aqueous conversion of [Zr(C4H4O5)(OH)2(H2O)2] (distorted pentagonal bipyramidal, singlet, ligand bound by 1 alcohol OH and 2 carboxyl O, protonated at coordinated alcohol O) to [Zr(C4H5O5)(OH)3(H2O)] (octahedral, singlet, ligand bound by 1 alcohol OH and 1 carboxyl O, protonated at carboxyl O and coordinated alcohol O), balanced by liquid water; ligand, in any protonation state: L-malate
functional: r²SCAN-D4/SMD//B3LYP-D4 with no outer waters
remark: not checked against measurements
standard Gibbs energy change (ΔG°, 25 °C): 6.8 kJ mol⁻¹

aluminum antimonide [F-43m], struck Al lattice atom, PKA coordinated by 4 Sb, 144-atom supercell, 0 K, recoil direction [-1 0.15 0.55], 46° from the direction to a bonded neighbor, impact parameter 1.2 Å with the Sb atom 5.0 Å ahead, single trajectory, PKA energy 20.6 eV
functional: r²SCAN molecular dynamics
final number of aluminum vacancies (V_Al): 1
final number of antimony vacancies (V_Sb): 0.00
final count of defect atoms (interstitials + shifted atoms + antisites): 1
number of atoms relocated to another lattice site of their own species: 0.00
final displacement of the primary knock-on atom: 5.2 Å

Ga2O3 in the amorphous state, Ga atom (bonded to 4 O; 3.06 Å from the defect) at interstitial H (charge +1; as a hydroxyl; nearest metals Ga at 2.4 Å, Ga at 2.5 Å, Ga at 2.8 Å, Ga at 3.0 Å and Ga at 3.1 Å)
functional: HSE06 on r²SCAN geometries
remark: such values missed their lab check; a learned potential made the glass; includes a lasting rearrangement of the glass
C_Q(⁷¹Ga): -14.0 MHz

the reaction Si3H8* + Cl* → SiH3SiH2SiH2* + HCl* on Si-terminated TaSi2(10-12) precovered with 7.9 Cl per nm², 1.53 nm² cell
functional: optB88-vdW//rev-vdW-DF2
remark: the same calculation in rev-vdW-DF2 missed its lab check on clean surfaces' barriers; the layer has a lower arrangement that the search missed; the barrier may be too high, as the path starts above the reactants' lowest state; the surface itself rearranges; the layer rearranges into a higher form than its reference, and a lower one may exist; may include a further rebuilding of the surface; the clean surface was searched harder than the layer; it binds differently on the clean surface; the clean surface's value is doubtful
transition-state destabilization relative to the clean surface, both energies referenced to the gas (positive = less stable): 2.84 eV

gaseous AuCl3, name: gold trichloride
functional: binary-encounter-Bethe (BEB) theory on G0W0 levels//ωB97X-D3(BJ)
remark: not checked against measurements
maximum total ionisation cross section by electron impact: 15.7 Å²
electron energy at the peak of the ionisation cross section: 73 eV

cubic diamond (carbon), O_C–B_C complex, charge 0, spin 1/2, about Cs symmetry, nucleus: C with 4 C at 1.53 to 1.55 Å, 2.32 Å from the atom with the most spin, mean of 2 alike
functional: hybrid DFT (HSE06)
principal ¹³C hyperfine coupling constant of smallest magnitude: 37.0 MHz
¹³C hyperfine tensor eigenvalue with the second-largest absolute value: 37.4 MHz
principal ¹³C hyperfine coupling constant of largest magnitude: 50.9 MHz
core-polarization contribution to the ¹³C isotropic hyperfine coupling constant: -3.82 MHz

Pca2_1 HfO2:(La,Si) with 12.5% La and 6.25% Si on the cation sublattice and 3.12% charge-compensating V_O on the O sublattice, fully relaxed (zero stress), one Hf26La4Si2O62 SQS realization, single ferroelectric domain, Voigt axes 1 ∥ long lattice vector and 3 ∥ P counted from fluorite
functional: DFT-PBEsol
remark: not checked against measurements
C11: 289 GPa
C22: 332 GPa
C33: 319 GPa
C23: 127 GPa
C13: 100 GPa
C12: 133 GPa

tungsten [Im-3m], Rh_W at the 71° mixed 1/2⟨111⟩ dislocation, slip vector 1/2⟨111⟩ on (110), line sense along ⟨111⟩, one defect per 8.2 Å of dislocation length
functional: DFT-PBEsol
remark: the same calculation in r2SCAN missed its lab check
defect–dislocation binding energy, positive for attraction: 1.28 eV

W substituting for Ni at the Σ3 (111)[1-10] symmetric tilt grain boundary in CsCl-type NiAl, substituting for Ni 2.6 Å from the boundary plane, one solute atom per 0.57 nm²
functional: DFT (r2SCAN)
remark: not checked against measurements
segregation energy from substitutional solution in the NiAl bulk (negative when the solute is bound): -0.38 eV

P21/c monoclinic phase of HfO2 with Sr dopants on 6.25% of cation sites and Mo co-dopants on 6.25%, zero external stress, random alloy modelled by one Hf28Sr2Mo2O64 SQS
functional: DFT (LDA)
remark: not checked against measurements
shortest pseudocubic lattice parameter: 5.073 Å
length of the middle pseudocubic axis: 5.170 Å
length of the longest pseudocubic cell edge: 5.218 Å

hydroxylated monoclinic HfO2(-111), with 2.3 terminal OH and 2.3 bridging OH per nm², Hf atom (in C9H16HfN2; bonded to 2 N and 6 C, and to 2 O of the surface) of the adsorbed product of the step O-Hf(C5H5)(NMe2)2* + O → O-Hf(C5H5)(NMe2)(NMeCH2)* + OH (earlier: HfCp(NMe2)3 binds at O-H and loses NMe2 as HNMe2), coverage 0.76 per nm²
functional: r²SCAN+rVV10
remark: the product may have lower forms
d_min(Hf–N): 2.23 Å
longest Hf–N bond: 2.30 Å
d_min(Hf–C): 2.51 Å
longest Hf–C bond: 2.58 Å
shortest Hf(adsorbate)–O(surface) bond length: 1.96 Å
maximum Hf–O bond distance to the substrate: 2.21 Å

In2O3(001) (bixbyite, Ia-3) with an amorphous Al2O3 overlayer, O vacancy with added F (charge +1; 1.4 Å into the amorphous Al2O3 from the interface; nearest its centre are F at 0.0 Å, Al at 1.7 Å and O at 2.5 Å) in a stack
functional: PBEsol on HSE06 geometries
remark: atoms' shifts narrowly missed their lab check; one small model of the interface
defect-induced Al 2p BE shift in the initial-state approximation (one atom, 1.7 Å from the defect center): 0.48 eV
defect-induced O 1s BE shift in the initial-state approximation (one atom, 2.5 Å from the defect center): 0.51 eV
defect-induced O 1s BE shift in the initial-state approximation (one atom, 2.7 Å from the defect center): 0.28 eV
defect-induced In 3d BE shift in the initial-state approximation (one atom, 2.7 Å from the defect center): 0.58 eV
defect-induced O 1s BE shift in the initial-state approximation (one atom, 2.8 Å from the defect center): 0.43 eV
defect-induced Al 2p BE shift in the initial-state approximation (one atom, 2.8 Å from the defect center): 0.55 eV

bare cubic TaN(100), distorted, intact adsorbed Pt(MeCp)Me3, coverage 0.65 per nm²
functional: r²SCAN on r²SCAN+rVV10 geometries
remark: the thin slab distorts; the surface is metastable, as it has a lower form; partly dissociated, with a bond stretched by over 18%
Φ (with adsorbate): 3.27 eV

a-HfO2-coated a-In2O3, O atom (bonded to 4 In at 2.08 to 2.31 Å; 2.1 Å from the defect's centre; 3.2 Å into the amorphous In2O3 from the interface) at an O vacancy (charge +2; 1.3 Å into the amorphous In2O3 from the interface) in a stack
functional: HSE06 ΔSCF
remark: atoms' shifts narrowly missed their lab check; one small model of the interface; includes a wider rearrangement of the stack
O 1s chemical shift from the average binding energy in the bulk-like region of the amorphous In2O3 in the absence of the defect: 0.26 eV

near-interface Al_Hf in an a-HfO2/a-Al2O3 stack, 1.1 Å into the amorphous HfO2 from interface 2, at a site bonded to 6 O, Fermi level at the VBM of amorphous HfO2, against fcc Al and hcp Hf
functional: HISS
remark: one site in one model; a hybrid's energy for a metal is a doubtful reference; not checked against measurements
ΔH_f (q = 0): 4.01 eV
ΔH_f (q = -1): 5.53 eV

Si DB backed by three O atoms near the Si0.75Ge0.25(110)/SiO2 interface, Si0.75Ge0.25 strained to Si, 4.3 Å into the amorphous SiO2 from interface 2, total charge 0, reaction: Si-H + H2O → Si-OH + H2
functional: hybrid DFT (HSE06)
remark: one path at one site in one model; may include a change elsewhere in the stack; not checked against measurements
E(initial) w.r.t. isolated passivated site (q = 0) + gas-phase H2O: 0.57 eV
E_TS − [E(neutral passivated site) + E(H2O, gas)]: 1.46 eV
ΔE of the final state (reference: passivated site alone at q = 0 and free H2O): -0.63 eV

an O vacancy in amorphous In-Ga oxide (In:Ga = 1:1), Fermi level at the conduction band minimum, against ½O2
functional: HISS
remark: a learned potential made the glass; not checked against measurements
σ of the defect formation energy E^f over all sampled sites for q = +2: 0.78 eV

amorphous silicon oxycarbide with 9% C and no H (modelled as Si42C10O64), reaction Si-O + H2S → Si-SH + H-O of one molecule with one Si-O bond, at one 1.66 Å bond picked as typical, with the attacked Si bonded to 3 O and 1 C, and the leaving O to 2 Si at an angle of 129° to the bond
functional: r²SCAN+rVV10
remark: barely checked against measurements; the glass is a bond-switching model; probably about 0.2 eV too low, to judge by coupled cluster on molecules; a higher saddle may lie on the way
energy of the transition state with respect to the separated reactants (free molecule and glass): 2.37 eV
reaction barrier measured from the molecule's most stable state beside the bond: 2.82 eV

reaction MoO2(acac)2* → MoO2(CH3C(O)CC(CH3)O)(acac)* + H* on Mo(110) precovered with 4.6 H per nm², 1.75 nm² cell, acac: acetylacetonate
functional: harmonic transition-state theory on rev-vdW-DF2
remark: this method missed its lab check on clean surfaces' barriers; may be too fast, as any rise to the separated fragments isn't counted
base-10 logarithm of the reaction probability per incident gas molecule at 300 °C, if not blocked by the layer: 0.0

monoclinic (P21/c) ZrO2 with V on 6.25% of the cation sites and N on 3.12% of the anion sites, stress-free, one quasi-random Zr30V2O62N2 cell
functional: HSE06 on r²SCAN+rVV10 geometries
remark: not checked against measurements
calculated VBM–CBM gap (counting any defect levels): 3.9 eV

Si3H8* dissociation into SiH3SiH2SiH2* and H* on Si-terminated NbSi2(10-12) with 16.3 preadsorbed F atoms per nm², A = 1.53 nm²
functional: optB88-vdW//rev-vdW-DF2
remark: the same calculation in rev-vdW-DF2 missed its lab check on clean surfaces' barriers; the layer has a lower arrangement that the search missed; the barrier may be far too high, as the path may not begin at the reactant's lowest pose; the surface itself rearranges; counts from the reactant's rearranged layer; the top may be too high, as its layer is in a higher form than the reactant's; may include a further rebuilding of the surface; it binds differently on the clean surface
transition-state destabilization relative to the clean surface, both energies referenced to the gas (positive = less stable): 2.55 eV

SiHOCH(CH3)2* → CH3CH(CH3)O* + SiH* on Si/Ti-terminated Ti5Si3(0001)
functional: RPBE//rev-vdW-DF2
remark: not checked against measurements; the program warned about an electronic state
energy of reaction with all species adsorbed separately: -0.60 eV

divanadium nitride [P-31m], Au_V center
functional: PBEsol on r²SCAN geometries
remark: not checked against measurements
defect formation energy of dissolved Au, chemical potentials fixed by bulk Au and bulk V: 4.43 eV

hydroxylated monoclinic ZrO2(001) surface bearing 7.5 bridging OH/nm², after 3.7 OH/nm² were substituted by Br, cell area 1.07 nm²
functional: r²SCAN+rVV10
remark: from a provisional projection
pre-modification mean ICOHP of the back bonds to O that survive, at surface Zr that becomes bonded to 1 added Br: -4.33 eV
⟨ICOHP⟩ of intact Zr–O backbonds, after modification, surface Zr with 1 added Br: -4.66 eV